First-principles data

monoclinic Ca₂O₅Te (C2/c) by DFT (PBEsol) => average Ca-site bond length (7 nearest neighbors) 2.436 Å